Simulation summary

We ran rev-vdW-DF2//r²SCAN+rVV10 on the reaction Al* + 3 F* + DME(g) → AlF3(DME)(g) (DME = 1,2-dimethoxyethane) at the added Al atom (originally bonded to 5 F) on α-AlF3(01-12) with one added AlF3 unit (1.92 nm² cell) (remark: not checked against measurements) and found that its total reaction energy per atom removed is 1.37 eV.